Calculated properties

O3SrZn2 (space group Cmc2_1)
functional: a calculation of effective masses (r2SCAN on HSE06's structure, without spin-orbit coupling)
average effective mass of holes: 2.18 m_e
DOS effective mass of electrons mde: 0.32 m_e
smallest principal value of the conduction-band effective mass tensor: 0.32 m_e
heaviest principal electron mass: 0.33 m_e
energy separation to the next conduction band at the CBM: 2.76 eV
hole DOS mass: 2.78 m_e

GePdS3 (space group C2/m)
functional: r2SCAN+rVV10, averaged at 300 K
average effective mass of holes: 1.26 m_e

RbFeZnAs2 (space group I-4m2)
functional: r2SCAN, averaged at 300 K
average effective mass of holes: 0.54 m_e

kesterite Na2S4SnZn
functional: r2SCAN, averaged at 300 K
average effective mass of holes: 0.96 m_e

BaLiP (space group P6_3/mmc)
functional: r2SCAN+rVV10, averaged at 300 K
average effective mass of holes: 0.59 m_e

In2MnNiO6 (space group R3)
functional: r2SCAN+U, averaged at 300 K
average effective mass of holes: 2.48 m_e

O3PdSr2 (space group Immm)
functional: a calculation of effective masses (r2SCAN on HSE06's structure, without spin-orbit coupling)
average effective mass of holes: 1.72 m_e
DOS effective mass of electrons mde: 2.13 m_e
smallest principal value of the conduction-band effective mass tensor: 0.18 m_e
heaviest principal electron mass: 14.96 m_e
energy separation to the next conduction band at the CBM: 2.89 eV
hole DOS mass: 6.36 m_e

AsCdO6Sb (space group P312)
functional: a calculation of effective masses (r2SCAN on HSE06's structure, without spin-orbit coupling)
average effective mass of holes: 4.74 m_e
DOS effective mass of electrons mde: 0.28 m_e
smallest principal value of the conduction-band effective mass tensor: 0.26 m_e
heaviest principal electron mass: 0.32 m_e
energy separation to the next conduction band at the CBM: 3.76 eV
hole DOS mass: 8.68 m_e

FeLa2LiO6 (space group R-3)
functional: r2SCAN+U, averaged at 300 K
average effective mass of holes: 2.54 m_e

BrGaTe (space group P3m1)
functional: r2SCAN+rVV10, averaged at 300 K
average effective mass of holes: 0.84 m_e

SrTa2N4 (space group P2/c)
functional: r2SCAN+rVV10, averaged at 300 K
average effective mass of holes: 0.46 m_e